At the rMGGAC level, a ruthenium-for-platinum substitution in PtTe (R3̄m) (1 in 14) shows a density of electronic states g(E) within roughly 0.4 eV on either side of the Fermi level of 0.471 states/eV per atom.